{"formula": "uptake of one H2O molecule by [Zn(C3H2O4)(H2O)4](aq) yielding [Zn(C3H2O4)(OH)(H2O)4]⁻(aq) plus H⁺(aq)", "case": "ligand, in any protonation state: malonate", "xc": "r2SCAN-D4/SMD//B3LYP-D4 with 12 explicit outer waters", "remark": "the same calculation in ωB97M-V/SMD missed its lab check; the method's mean absolute error on like measurements is 2.6 log units", "pKa value at 25 °C": 9.0}
{"formula": "dissociation of aqueous [Ag(HSO4)(H2O)3] into H⁺ and [Ag(SO4)(H2O)3]⁻", "case": "ligand, in any protonation state: sulfate", "xc": "ωB97M-V/SMD//B3LYP-D4 with 12 explicit outer waters", "remark": "this method missed its lab check; the method's mean absolute error on like measurements is 1.6 log units", "pKa value at 25 °C": 1.5, "standard-state reaction Gibbs free energy (25 °C) [kJ/mol]": 8.6}
{"formula": "the aqueous equilibrium [Ru(NH3)3(H2O)3]³⁺ ⇌ [Ru(NH3)3(OH)(H2O)2]²⁺ + H⁺", "xc": "LC-ωPBE-D3(BJ)/SMD//B3LYP-D4 with no outer waters and a literature proton hydration energy", "remark": "the same calculation in ωB97M-V/SMD missed its lab check; the method's mean absolute error on like measurements is 4.1 log units", "pKa value at 25 °C": -0.6}
{"formula": "reaction [MoO2F3(H2O)]⁻(aq) ⇌ [MoO2F3(OH)]²⁻(aq) + H⁺(aq)", "xc": "ωB97M-V/SMD//B3LYP-D4 with no outer waters and a literature proton hydration energy", "remark": "this method missed its lab check; the method's mean absolute error on like measurements is 4.1 log units", "pKa value at 25 °C": 9.3, "standard-state reaction Gibbs free energy (25 °C) [kJ/mol]": 53.1}
{"formula": "loss of H⁺ from [Y(OH)2(H2O)5]⁺ to give [Y(OH)3(H2O)4] in water", "xc": "PBE0-D3(BJ)/SMD//B3LYP-D4 with 12 explicit outer waters", "remark": "the same calculation in ωB97M-V/SMD missed its lab check; the method's mean absolute error on like measurements is 2.2 log units", "pKa value at 25 °C": 9.1}
{"formula": "dissociation of aqueous [Sn(HO2)(OH)3(H2O)2] into H⁺ and [Sn(HO2)(OH)4(H2O)]⁻", "case": "ligand, in any protonation state: peroxide", "xc": "ωB97M-V/SMD//B3LYP-D4 with 12 explicit outer waters", "remark": "this method missed its lab check; the method's mean absolute error on like measurements is 1.6 log units", "pKa value at 25 °C": 4.0, "standard-state reaction Gibbs free energy (25 °C) [kJ/mol]": 23.0}
{"formula": "loss of H⁺ from [Cu(C2H8N2)(H2O)]⁺ to give [Cu(C2H8N2)(OH)] in water", "case": "ligand, in any protonation state: ethylenediamine", "xc": "DLPNO-CCSD(T)/CBS//B3LYP-D4 plus ωB97M-V/SMD solvation with no outer waters and a literature proton hydration energy", "remark": "the same calculation in ωB97M-V/SMD missed its lab check; the method's mean absolute error on like measurements is 4.4 log units", "pKa value at 25 °C": 11.0}
{"formula": "uptake of one H2O molecule by [SiF(OH)3](aq) yielding [SiF(OH)4]⁻(aq) plus H⁺(aq)", "xc": "ωB97M-V/C-PCM//B3LYP-D4 with no outer waters and a literature proton hydration energy", "remark": "the same calculation in ωB97M-V/SMD missed its lab check", "pKa value at 25 °C": 10.4}
{"formula": "dissociation of aqueous [Hf(HO2)(OH)3(H2O)2] into H⁺ and [Hf(O2)(OH)3(H2O)2]⁻", "case": "ligand, in any protonation state: peroxide", "xc": "PBE0-D3(BJ)/SMD//B3LYP-D4 with 12 explicit outer waters", "remark": "the same calculation in ωB97M-V/SMD missed its lab check; the method's mean absolute error on like measurements is 2.2 log units", "pKa value at 25 °C": 4.8}
{"formula": "the aqueous equilibrium [MoO2(C4H5O6)(OH)(H2O)] ⇌ [MoO2(C4H4O6)(OH)(H2O)]⁻ + H⁺", "case": "ligand, in any protonation state: L-tartrate", "xc": "PBE0-D3(BJ)/SMD//B3LYP-D4 with no outer waters and a literature proton hydration energy", "remark": "the same calculation in ωB97M-V/SMD missed its lab check; the method's mean absolute error on like measurements is 4.1 log units", "pKa value at 25 °C": -1.3}
{"formula": "dissociation of aqueous [Hf(C2H5NO2)(OH)4(H2O)] into [Hf(C2H4NO2)(OH)4]⁻, H⁺ and H2O", "case": "ligand, in any protonation state: glycinate", "xc": "r2SCAN-D4/SMD//B3LYP-D4 with 12 explicit outer waters", "remark": "the same calculation in ωB97M-V/SMD missed its lab check; the method's mean absolute error on like measurements is 2.6 log units", "pKa value at 25 °C": 5.5}
{"formula": "dissociation of aqueous [Hf(C2H3O2)(OH)3(H2O)2] into H⁺ and [Hf(C2H3O2)(OH)4(H2O)]⁻", "case": "ligand, in any protonation state: acetate", "xc": "ωB97M-V/C-PCM//B3LYP-D4 with no outer waters and a literature proton hydration energy", "remark": "the same calculation in ωB97M-V/SMD missed its lab check", "pKa value at 25 °C": 5.6}